{"compound": "HfTiNb₂C₂N₂", "space_group": "P3m1", "system": "+2% [112̄0] uniaxial strain, lateral dimensions fixed", "method": "r2SCAN", "mean distance to the nearest neighbour [Å]": 2.199, "shortest distance from Hf to its first shell of neighbours [Å]": 2.233, "longest distance from Hf to its first shell of neighbours [Å]": 2.296}
{"compound": "trigonal Se", "system": "(101̄0) plane strained biaxially by -3.6%, remaining dimensions unchanged", "method": "PBE+D3(BJ)", "mean distance to the nearest neighbour [Å]": 2.439, "shortest distance from Se to its first shell of neighbours [Å]": 2.435, "longest distance from Se to its first shell of neighbours [Å]": 2.446}